Simulation summary

formula & space group & system & theory & result \\
\hline
Sc$_{2}$GeO$_{5}$ (001) surface & C2/c & outermost layer a half layer of Sc, subsurface O, O, 2 O, Sc, GeO, GeO, Sc, 2 O, O, O and 2 Sc & DFT-r2SCAN & E$_{SS}$ − E$_{V}$ (filled surface states) 0.47 eV; surface LUMO depth below the bulk conduction band minimum 0.51 eV; mean in-plane tensile surface stress -0.2 N/m \\
beta-potassium chromate (100) surface & - & outermost layer K, subsurface 3 O, Cr and KO & DFT-r2SCAN & E$_{SS}$ − E$_{V}$ (filled surface states) 0.66 eV; mean in-plane tensile surface stress 0.2 N/m \\
Ca$_{3}$InP$_{3}$ (101) surface & Pnma & outermost layer Ca, subsurface Ca, P and P & DFT-r2SCAN & E$_{SS}$ − E$_{V}$ (filled surface states) 0.37 eV; surface LUMO depth below the bulk conduction band minimum 0.53 eV; mean in-plane tensile surface stress 0.4 N/m \\
LaMnSbO (101) surface & P4/nmm & outermost layer Sb, subsurface MnO & DFT-r2SCAN & E$_{SS}$ − E$_{V}$ (filled surface states) 0.52 eV; mean in-plane tensile surface stress 0.5 N/m \\
Cs$_{3}$CdCl$_{5}$ (101) surface & I4/mcm & outermost layer a half layer of Cl, subsurface Cs & r2SCAN+rVV10 & E$_{SS}$ − E$_{V}$ (filled surface states) 0.77 eV; mean in-plane tensile surface stress 0.1 N/m \\
marcasite ruthenium diphosphide (010) surface & - & outermost layer P, subsurface Ru & DFT-r2SCAN & E$_{SS}$ − E$_{V}$ (filled surface states) 0.38 eV; mean in-plane tensile surface stress 1.2 N/m \\
BaInNbO$_{5}$ (100) surface & C2/c & outermost layer O, subsurface O and BaInNbO & DFT-r2SCAN & E$_{SS}$ − E$_{V}$ (filled surface states) 0.51 eV; mean in-plane tensile surface stress 0.9 N/m \\
apatite-type Ba$_{2}$La$_{3}$Si$_{3}$O$_{12}$F (11$\bar{2}$1) surface & - & outermost layer F (out of LaOF), subsurface a half layer of Ba$_{2}$La$_{4}$, O, O, 2 O, O, LaO (out of LaOF) and SiO$_{2}$ & DFT-r2SCAN & E$_{SS}$ − E$_{V}$ (filled surface states) 0.49 eV; surface LUMO depth below the bulk conduction band minimum 1.06 eV; mean in-plane tensile surface stress 0.1 N/m \\
α-zinc pyrovanadate (111) surface & - & outermost layer O, subsurface O, O and ZnV$_{2}$O & DFT-r2SCAN & E$_{SS}$ − E$_{V}$ (filled surface states) 0.18 eV; mean in-plane tensile surface stress 0.5 N/m \\
MnSb$_{2}$O$_{6}$ (manganese antimonate) & P$\bar{3}$1m & (10$\bar{1}$1)-oriented surface, outermost layer O, subsurface O and Sb & r2SCAN+U & E$_{SS}$ − E$_{V}$ (filled surface states) 0.32 eV; mean in-plane tensile surface stress 1.3 N/m \\
Ba$_{2}$B$_{2}$O$_{5}$ (barium pyroborate) & P2$_{1}$/c & (001)-oriented surface, outermost layer O, subsurface Ba & DFT-r2SCAN & E$_{SS}$ − E$_{V}$ (filled surface states) 0.20 eV; mean in-plane tensile surface stress 1.0 N/m \\
BaV3O8 & P-1 & (102) surface, ending in half a plane of O over O & r2SCAN+U & E$_{SS}$ − E$_{V}$ (filled surface states) 0.18 eV; mean in-plane tensile surface stress 0.1 N/m \\